Computed values

Al2Cu (P2/m), (001) surface, 19.7 Å film
functional: EAM (force field)
specific surface energy: 1.26 J m⁻²